At the RPBE//r2SCAN+rVV10 level, the etch step (*Ge)(*GeF)2GeF + NH3(g) → (*Ge)(*GeF)2Ge(NH2) + HF(g) (NH3 replacing F) on Ge(110) capped by a monolayer of F, one on each topmost Ge (1.36 nm² cell) (remark: r2SCAN+rVV10 missed its lab check on barriers) shows a reaction barrier with respect to the adsorbed reactant of 0.84 eV, a transition state energy with respect to the separated reactants of 0.37 eV, an ETS − E_intermediate for the reverse step of 0.16 eV and an overall barrier including desorption (largest rise from any state to a later one) of 0.84 eV.